RbLiCoO3 (space group No. 63) by r2SCAN+U => nearest-neighbour bond length d(Co–O) 1.76 Å, nearest-neighbour bond length d(Li–O) 2.01 Å, nearest-neighbour bond length d(Rb–O) 2.72 Å
Hf4NiCu (space group P4/mmm) by DFT (r2SCAN) (remark: metallic, and in good metals electrons carry most of the heat) => bulk/shear modulus ratio 2.22, speed of sound (longitudinal) 4.06 km/s, transverse wave speed cT 2.15 km/s, mean sound velocity vm 2.40 km/s, Debye temperature 272 K, lower limit of lattice thermal conductivity 0.67 W/(m·K)
ScIrH3 (space group Cmcm) by DFT (r2SCAN) => plasma frequency 4.17 eV, Fermi velocity vF (rms) 7.58 ×10⁵ m/s, bulk resistivity × electron mean free path 22.6 ×10⁻¹⁶ Ω m², lowest Drude plasma frequency 1.01 eV, highest plasma frequency ωp in any direction 7.05 eV, ρλ along the most favorable axis 7.97 ×10⁻¹⁶ Ω m²
NaMnSi2O6 clinopyroxene by hybrid DFT (HSE06) => magnitude of the largest Mn magnetic moment within atomic spheres 3.33 μB
Ti3N (space group No. 167) by DFT (r2SCAN) => ε1 at 633 nm 2.1, imaginary dielectric function ε2(633 nm) 22
C9H7Mo2N7O6 (space group P-1) by r2SCAN+rVV10 => second-order elastic constant C45 5.0 GPa, second-order elastic constant C46 -1.7 GPa, second-order elastic constant C56 3.8 GPa
PdSeBr2 (space group No. 2) by r2SCAN+rVV10 => cell volume per atom 25.4 Å³ per atom
TiTaSbO6 (space group P-1) by DFT (r2SCAN) => B0 120 GPa
BaBAsS4 (space group No. 62) by r2SCAN+rVV10 => b-axis electron effective mass 0.38 m_0, electron effective mass along c 2.1 m_0, effective mass of electrons along the crystallographic a axis 3.1 m_0
CaB5O7F3 (space group Cmc21) by r2SCAN shifted to the HSE06 gap => energy at which direct absorption first reaches 1 per micrometre 9.54 eV, calculated optical absorption onset relative to Eg 0.76 eV, energy at which direct absorption first reaches 10 per micrometre 9.74 eV, α at 589 nm (direct transitions only) 0.00 per μm, photovoltaic efficiency limit of a 0.5 μm film from direct optical transitions 0.0 %
Nb3Te4S2 (space group C2/m) by r2SCAN+rVV10 => cell volume per atom 24.8 Å³ per atom
Y3IrCu2Al3 (space group P-62m) by DFT (r2SCAN) => optical reflectivity R at 450 nm 42 %, optical reflectivity R at 550 nm 50 %, optical reflectivity R at 633 nm 44 %, optical reflectivity R at 650 nm 43 %
YFe2SiP (space group I4mm) by DFT (r2SCAN) => second-order elastic constant C11 235 GPa, second-order elastic constant C12 65.5 GPa, second-order elastic constant C13 74.7 GPa, second-order elastic constant C33 170 GPa, second-order elastic constant C44 103 GPa, second-order elastic constant C66 96.4 GPa
Ca3Mn2O7 (space group I4/mmm) by r2SCAN+U => 3d-projected electron count per Mn site in the occupied bands 4.8, band center ε_3d − E_VBM of occupied Mn states -4.24 eV, 2p-projected electron count per O site in the occupied bands 5.2, band center ε_2p − E_VBM of occupied O states -2.45 eV
Y2Pt8P (space group No. 38) by DFT (r2SCAN) => G 62.0 GPa, modulus of elasticity 167 GPa, Poisson ratio 0.34, calculated density 14.9 g cm⁻³, K 177 GPa, universal elastic anisotropy index 0.35
CaVBr4 (space group No. 12) by r2SCAN+U+rVV10 => in-plane electron effective mass 2.4 m_0, density-of-states mass of conduction electrons 9.8 m_0, conduction band effective density of states Nc at 300 K 7.6e+20 cm⁻³, energy of the next same-spin conduction band above the lowest conduction band 0.03 eV, hole effective mass mh* 6.3 m_0, in-plane effective mass of holes 5.9 m_0